GeSi4 (Cm), neutral Li interstitial, 30-atom cell, Si-rich / r²SCAN (remark: doubtful: it includes the strain energy of another functional's geometry) / formation enthalpy 0.44 eV
Al5 Cu1 Ni4 (P4/m), neutral Al-on-Ni antisite (Al_Ni), 30-atom host supercell, chemical potentials taken from the elemental phases / LDA (remark: doubtful: it includes the strain energy of another functional's geometry) / formation enthalpy 1.62 eV
Si (C2/m), neutral monovacancy (V_Si) (site 3 of 4), 48-atom host supercell, chemical potentials taken from the elemental phases / PBE (remark: doubtful) / formation enthalpy 2.87 eV
Ge9 Si5 (Cm), neutral Ge-on-Si antisite (Ge_Si) (site 2 of 5), 42-atom cell, Ge-rich growth conditions / PET-OMat-S (machine-learned potential) / formation enthalpy 0.04 eV